Sr$_5$CdO$_6$ (C2/m) / r2SCAN+D3(BJ)-ATM / formation energy: -2.73 eV/atom
BeMg$_3$Te$_4$ (Cm) / r2SCAN / formation energy: -0.87 eV/atom
ordered BaGe$_{0.5}$Si$_{0.5}$N$_2$ (I$\bar{4}$) / r2SCAN / formation energy: -0.93 eV/atom
Cd3Zn2Sn (P4/mmm) / SOGGA / formation energy: 0.08 eV/atom
Ag2ZnSnSTe3 (Cm, #8) / r2SCAN / formation energy: -0.30 eV/atom
Nb$_3$AlCN (P$\bar{3}$m1) / WC (remark: doubtful: it includes the strain energy of another functional's geometry) / formation energy: -0.78 eV/atom
ordered GaP$_{0.75}$Sb$_{0.25}$ (I$\bar{4}$2m) / r2SCAN / formation energy: -0.40 eV/atom
AlInWO6 (P312) / HSE06 / formation energy: -2.14 eV/atom